Simulation summary

Calculations on the Si⁰–Si²⁺–O pathway for silicon migration (entry 20, Si–Si distance of 2.36 Å and Si–O–Si angle of 139°) in model A of the interface between (001) silicon and SiO2 with HSE06 (VASP, on relaxed structures, arrangements: 3, mesh: 4) yield a formation energy (reference: atom in c-Si) of 4.14 eV.